Calculated properties

compound & symmetry & functional & remark & mixing energy relative to AlN and AlSb in the P63mc structure [meV/atom] \\
\hline
Al4N3Sb & Cm, monoclinic & DFT-LDA & doubtful: it includes the strain energy of another functional's geometry & 467.9 \\